{"formula": "monoclinic ordered Sn₀.₃₁₂₅Ge₀.₃₁₂₅Si₀.₃₇₅", "sg": "No. 8", "xc": "PBEsol", "shortest distance from Sn to its first shell of neighbours [Å]": 2.554, "longest distance from Sn to its first shell of neighbours [Å]": 2.751}
{"formula": "monoclinic MgSn₂GeO₄", "sg": "No. 8", "xc": "rev-vdW-DF2", "shortest distance from Sn to its first shell of neighbours [Å]": 2.114, "longest distance from Sn to its first shell of neighbours [Å]": 2.362}
{"formula": "monoclinic MgSnZn₂O₄", "sg": "No. 8", "xc": "rev-vdW-DF2", "shortest distance from Sn to its first shell of neighbours [Å]": 2.139, "longest distance from Sn to its first shell of neighbours [Å]": 2.295}
{"formula": "monoclinic ordered Sn₀.₁₂₅Ge₀.₈₇₅", "sg": "No. 8", "xc": "PBEsol", "shortest distance from Sn to its first shell of neighbours [Å]": 2.586, "longest distance from Sn to its first shell of neighbours [Å]": 2.629}
{"formula": "SnPtS4", "sg": "P2/m", "xc": "PBE+D3(BJ)", "shortest distance from Sn to its first shell of neighbours [Å]": 2.553, "longest distance from Sn to its first shell of neighbours [Å]": 2.580}
{"formula": "monoclinic ordered Sn₀.₂₅Ge₀.₇₅Te", "sg": "No. 6", "xc": "rev-vdW-DF2", "shortest distance from Sn to its first shell of neighbours [Å]": 2.999, "longest distance from Sn to its first shell of neighbours [Å]": 3.307}
{"formula": "monoclinic ordered Sn₀.₁₂₅Si₀.₈₇₅", "sg": "No. 6", "xc": "PBE", "shortest distance from Sn to its first shell of neighbours [Å]": 2.545, "longest distance from Sn to its first shell of neighbours [Å]": 2.594}
{"formula": "Sn5S3Se7", "sg": "Cm", "xc": "PBE+D3(BJ)", "shortest distance from Sn to its first shell of neighbours [Å]": 2.592, "longest distance from Sn to its first shell of neighbours [Å]": 2.731}